Task: estimate the r²SCAN result for Cs2PbZnO4 [I-4].
Answer: formation energy from the elements -1.38 eV per atom

Task: estimate the r²SCAN result for rhombohedral In2Zn9La [#166].
Answer: imaginary part of the interband dielectric function at 3 eV 15 and imaginary part of the interband dielectric function at 5 eV 3.0

Q: What does r²SCAN give for Mg2HfIr3 [Cmmm]?
A: The plasma energy ħω_p is 5.52 eV, the r.m.s. Fermi speed is 8.43 ×10⁵ m/s, the product of electrical resistivity ρ and carrier mean free path λ is 14.2 ×10⁻¹⁶ Ω m², the minimum plasma frequency is 5.45 eV, the max. plasma freq. is 5.61 eV and the best-axis ρλ is 13.8 ×10⁻¹⁶ Ω m².

Q: What does HSE give for trigonal KCsTeF6 [#143]?
A: The computed direct gap E_g^dir is 6.32 eV, the computed band gap including spin-orbit coupling is 6.06 eV and the computed minimum direct band gap with spin-orbit coupling is 6.19 eV.

Q: What does r2SCAN+rVV10 give for rhombohedral Na2CsSbCl6 [#146]?
A: The zz component of the Cs electric-field-gradient tensor in its principal axis system is 5.59 ×10²¹ V/m², the asymmetry parameter of the electric field gradient at Cs is 0.00, the Cs quadrupolar coupling magnitude is 0.464 MHz, the highest Cs NQR frequency is 0.099 MHz, the zz component of the Sb electric-field-gradient tensor in its principal axis system is -4.53 ×10²¹ V/m² and the asymmetry parameter of the electric field gradient at Sb is 0.00.

Task: estimate the r²SCAN result for tetragonal Ni2TiMg [#123].
Answer: imaginary part of the interband dielectric function at 0.5 eV 36, imaginary part of the interband dielectric function at 0.75 eV 27, imaginary part of the interband dielectric function at 1 eV 21, imaginary part of the interband dielectric function at 1.25 eV 17, imaginary part of the interband dielectric function at 1.5 eV 13 and imaginary part of the interband dielectric function at 2 eV 13

Q: What does r²SCAN give for tetragonal Rh4TaY2Ge3 [#115]?
A: The Fermi-level DOS projected onto Y 4d orbitals (per eV per Y atom) is 0.58, the Fermi-level DOS projected onto Ta 5d orbitals (per eV per Ta atom) is 1.05, the Fermi-level DOS projected onto Rh 4d orbitals (per eV per Rh atom) is 0.34, the Fermi-level DOS projected onto Ge 4s orbitals (per eV per Ge atom) is 0.043 and the Fermi-level DOS projected onto Ge 4p orbitals (per eV per Ge atom) is 0.31.

Task: estimate the r²SCAN result for monoclinic TiK2HF7 [#11].
Answer: potassium 3p occupation number per atom 6.0, barycentre of the filled part of the K 3p band referenced to the valence band edge E_v -8.73 eV, titanium 3d occupation number per atom 1.7, barycentre of the filled part of the Ti 3d band referenced to the valence band edge E_v -2.32 eV, hydrogen 1s occupation number per atom 0.3 and barycentre of the filled part of the H 1s band referenced to the valence band edge E_v -4.91 eV

Q: What does HSE give for SrZrO3 [Cmcm]?
A: The computed energy band gap is 5.09 eV.

Task: estimate the r²SCAN result for Nb2PtAl [P4/mmm] (remark: elastically unstable).
Answer: elastic constant C11 194 GPa, elastic constant C12 215 GPa, elastic constant C13 157 GPa, elastic constant C33 292 GPa, elastic constant C44 95.2 GPa and elastic constant C66 89.6 GPa

Q: What does r2SCAN+rVV10 give for rhombohedral Ce3CaRb3Se8 [#166]?
A: The plasma energy ħω_p is 0.10 eV, the r.m.s. Fermi speed is 0.10 ×10⁵ m/s, the product of electrical resistivity ρ and carrier mean free path λ is 512 ×10⁻¹⁶ Ω m², the minimum plasma frequency is 0.01 eV, the max. plasma freq. is 0.13 eV and the best-axis ρλ is 344 ×10⁻¹⁶ Ω m².

Q: What does r2SCAN+U give for rhombohedral Ti3Sn2VP6O24 [#146]?
A: The minimum P–O interatomic distance is 1.51 Å, the minimum Ti–O interatomic distance is 1.89 Å, the minimum V–O interatomic distance is 1.94 Å and the minimum Sn–O interatomic distance is 2.22 Å.

Task: estimate the r2SCAN+rVV10 result for LaIn2GaI6 [R3].
Answer: energy above the ground-state hull 103 meV per atom, atomization energy per atom 3.03 eV per atom, density 4.51 g/cc and heat of formation with spin-orbit effects included -0.882 eV per atom

Task: estimate the r²SCAN result for ZrMnFe [Amm2].
Answer: compression modulus 107 GPa

Q: What does r²SCAN give for monoclinic LiSbSiO5 [#15]?
A: The minimum Si–O interatomic distance is 1.62 Å, the minimum Li–O interatomic distance is 1.89 Å and the minimum Sb–O interatomic distance is 1.94 Å.

Q: What does r2SCAN+rVV10 give for LaAgP2Se6 [P-31c]?
A: The zz component of the Ag electric-field-gradient tensor in its principal axis system is -1.80 ×10²¹ V/m², the asymmetry parameter of the electric field gradient at Ag is 0.00, the zz component of the La electric-field-gradient tensor in its principal axis system is -2.58 ×10²¹ V/m², the asymmetry parameter of the electric field gradient at La is 0.00, the La quadrupolar coupling magnitude is 12.9 MHz and the highest La NQR frequency is 2.75 MHz.